Calculated properties

formula & space group & system & theory & result \\
\hline
Ga$_{4}$BN$_{4}$As & R3m & at 4 GPa & rev-vdW-DF2 & computed band gap E$_{g}$ 0.00 eV \\
Fe$_{5}$Co$_{2}$Pd & R3m & - & DFT-PBEsol & electronic density of states near the Fermi level (within about 0.2 eV) 0.941 states/eV per atom; spin polarization near E$_{F}$ -62.25 %; maximum site-projected spin moment 2.755 μB \\
NbW$_{2}$ & Fd$\bar{3}$m & - & DFT-PBEsol & VRH Poisson's ratio 0.363; v$_{L}$ (polycrystal) 4.955 km s⁻¹; polycrystalline transverse sound velocity 2.300 km s⁻¹; elastic Debye temperature θ$_{D}$ 299.2 K \\
In$_{3}$Ga$_{3}$PSb$_{5}$ & Pmm2 & - & DFT-r2SCAN & reflectance (589 nm) 70.65 %; refractive index at a wavelength of 589 nm 3.065; extinction coefficient k at 589 nm 5.025; extinction coefficient k at 193 nm 2.339 \\